DFT results

According to r²SCAN, a Zn atom (bonded to 4 O; 3.47 Å from the defect) at interstitial H (charge +1; as a hydroxyl; nearest metals Ga at 2.4 Å, Zn at 2.4 Å, Zn at 2.5 Å, Zn at 2.9 Å and Zn at 3.0 Å) in amorphous GaZnO_x (Ga/Zn = 1/2) (remark: not checked against measurements; a learned potential made the glass; includes a lasting rearrangement of the glass; without the cell's charged background, about 0.2 eV higher per unit of positive charge; with the core hole its sign may differ) has a Zn 1s binding energy shift without final-state effects, relative to the Zn average in the defect-free film of 0.17 eV and an initial-state ΔBE(Zn 1s) vs. the same atom without the defect of 0.09 eV.
At the r²SCAN on HSE06 geometries level, a defect pair of Ca incorporated on the Hf sublattice and C incorporated on the O sublattice in monoclinic HfO2 (charge -1, spin 1/2, on the O site with 3 Hf at a mean 2.08 Å, about C1 symmetry, nucleus: O with 1 C at 1.47 Å and 3 Hf at 2.19 to 2.23 Å, 1.47 Å from the atom with the most spin) shows a ¹⁷O C_Q of -7.13 MHz and a Voronoi spin population of the atom of 0.071 electrons.